Computed values

[HSE06 hybrid DFT] •As≡Ga2Al dangling bond with an added H, near the Al2O3/GaAs(001) interface with As termination, 1.0 Å into the GaAs from interface 2, the lower As-terminated (001) face of GaAs against Al2O3 (remark: one site in one model; a lower structure may be missing; this method missed its lab check): trap energy ET − EV for the +2/0 transition, with respect to the GaAs valence band = 0.18 eV